Simulation summary

1. SiO2–Mo3Ta interface: r2SCAN meta-GGA (remark: a learned potential made the glass) effective gate work function φm,eff 3.97 eV, work function of the separated electrode 4.03 eV, W_sep (unrelaxed) 1.92 J/m2
2. Ta3Rh on amorphous HfO2: r2SCAN meta-GGA (remark: a learned potential made the glass; this method failed a lab check: effective work function on HfO₂) effective gate work function φm,eff 3.86 eV
3. OsTa on amorphous Al2O3: r2SCAN meta-GGA (remark: a learned potential made the glass; this method failed a lab check: effective work function on HfO₂) effective gate work function φm,eff 4.00 eV
4. ZrO2–AgTc interface: r2SCAN meta-GGA (remark: a learned potential made the glass; this method failed a lab check: effective work function on HfO₂) effective gate work function φm,eff 4.05 eV
5. HfO2–Lu interface: r2SCAN meta-GGA (remark: a learned potential made the glass; this method failed a lab check: effective work function on HfO₂) effective gate work function φm,eff 3.35 eV
6. ZrO2–CoV interface: r2SCAN meta-GGA (remark: a learned potential made the glass; this method failed a lab check: effective work function on HfO₂) effective gate work function φm,eff 4.11 eV
7. Fe3Os on amorphous Al2O3: r2SCAN meta-GGA (remark: a learned potential made the glass; this method failed a lab check: effective work function on HfO₂) effective gate work function φm,eff 4.52 eV
8. Al2O3–Hf3Ru interface: r2SCAN meta-GGA (remark: a learned potential made the glass; this method failed a lab check: effective work function on HfO₂) effective gate work function φm,eff 3.73 eV
9. Al2O3–Os interface: r2SCAN meta-GGA (remark: a learned potential made the glass; this method failed a lab check: effective work function on HfO₂) effective gate work function φm,eff 4.50 eV
10. HfO2–AlZn interface: r2SCAN meta-GGA (remark: a learned potential made the glass; this method failed a lab check: effective work function on HfO₂) effective gate work function φm,eff 3.46 eV
11. CoNb on amorphous Al2O3: r2SCAN meta-GGA (remark: a learned potential made the glass; this method failed a lab check: effective work function on HfO₂) effective gate work function φm,eff 3.88 eV
12. ZrO2–Sn3Zn interface: r2SCAN meta-GGA (remark: a learned potential made the glass; this method failed a lab check: effective work function on HfO₂) effective gate work function φm,eff 4.21 eV
13. SiO2–Os3Au interface: r2SCAN meta-GGA (remark: a learned potential made the glass) effective gate work function φm,eff 4.53 eV, work function of the separated electrode 4.76 eV, W_sep (unrelaxed) 0.248 J/m2
14. Al2O3–Ga interface: r2SCAN meta-GGA (remark: a learned potential made the glass; this method failed a lab check: effective work function on HfO₂) effective gate work function φm,eff 3.98 eV
15. Al2O3–TaZn interface: r2SCAN meta-GGA (remark: a learned potential made the glass; this method failed a lab check: effective work function on HfO₂) effective gate work function φm,eff 3.95 eV
16. ZrO2–HfSi3 interface: r2SCAN meta-GGA (remark: a learned potential made the glass; this method failed a lab check: effective work function on HfO₂) effective gate work function φm,eff 3.92 eV